compound & space group & functional & formation energy [eV/atom] \\
\hline
FeGa$_{2}$Al$_{6}$ & P-62m & GGA-PBEsol & -0.1 \\